Simulation summary

| crystal | symmetry | system | observed | theory | remark | result |
|---|---|---|---|---|---|---|
| wurtzite SiGe | No. 186 | started as wurtzite | - | GFN1-xTB (tight binding) | - | V/N 23.2 Å^3/atom |
| GaAl4P5 | No. 44 | - | - | LDA | - | lowest zone-center optical phonon frequency (negative if imaginary) 90.29 1/cm; average electronic part of the relative permittivity 8.753; long-wavelength index of refraction (isotropic average) 2.958 |
| La2Ni4Zn3Ge3 | No. 191 | -2.4% biaxial strain in the (0001) plane | - | PBEsol | - | calculated energy gap 0.00 eV |
| PbSiC2 | Pmm2 | - | - | rev-vdW-DF2 | - | D(E) averaged from about 0.2 eV below to about 0.2 eV above E_F 0.306 states/eV per atom; Fermi velocity averaged over the Fermi surface 7.940 10⁵ m/s |
| Ni4HCl | No. 10 | - | - | PBE | - | average first-shell bond length around the Ni site 2.352 angstrom |
| Cd8SSe3Te4 | No. 12 | - | - | PBEsol | doubtful | D(E) averaged from about 0.4 eV below to about 0.4 eV above E_F 0.262 states/eV per atom |
| Pb2Si2Se3Te3 | No. 8 | - | - | r2SCAN+rVV10 | doubtful: it includes the strain energy of another functional's geometry | formation energy -0.19 eV atom⁻¹ |
| wurtzite BeO | P63mc | -1.6% uniaxial strain along [0001] | unstrained BeO (P63mc): electronic permittivity = 3 (optical dielectric constant) | PBE | - | average electronic part of the relative permittivity 3.092 |